Calculated properties

iron palladium (P63/mmc, No. 194) | PBE | bare c-axis plasma frequency ωp,c 4.983 eV | direction-averaged ρλ 9.423 10⁻¹⁶ Ω m² | ab-plane ρ × λ 8.214 10⁻¹⁶ Ω m² | ρ × λ parallel to the c axis 13.35 10⁻¹⁶ Ω m²
RhCo (P-6m2, No. 187) | PBE | bare c-axis plasma frequency ωp,c 5.565 eV | direction-averaged ρλ 5.944 10⁻¹⁶ Ω m² | ab-plane ρ × λ 6.028 10⁻¹⁶ Ω m² | Poisson's ratio νH in the Hill approximation 0.280 | longitudinal sound velocity vl (polycrystalline) 5.912 km s⁻¹ | polycrystalline transverse sound velocity 3.268 km s⁻¹
L10 CoPt (P4/mmm, No. 123), pressure: 1.5 GPa | PBEsol | bare c-axis plasma frequency ωp,c 6.645 eV | direction-averaged ρλ 5.758 10⁻¹⁶ Ω m² | ab-plane ρ × λ 5.389 10⁻¹⁶ Ω m² | ρ × λ parallel to the c axis 6.672 10⁻¹⁶ Ω m²
TaInSe2 (P-6m2) | PBEsol (remark: doubtful) | bare c-axis plasma frequency ωp,c 2.915 eV | ρ × λ parallel to the c axis 32.42 10⁻¹⁶ Ω m²